DFT results

low-cristobalite SiO2(101) (single-silanol coverage: 4.9 nm⁻²), band of the skeletal bend at C bonded to three C and Ru (mixed with the C-C stretch of CH3 bonded to C; the highest in wavenumber of 4 such; one mode per cell) at the reacting site after the step O-H* + Ru(EtCp)(dmpd) → O-Ru(dmpd)* + EtCpH (dmpd = 2,4-dimethylpentadienyl), 1.6 nm² per periodic cell; r²SCAN+rVV10 (remark: such values missed their lab check in r2SCAN+rVV10; the product may have lower forms); harmonic frequency: 874 cm⁻¹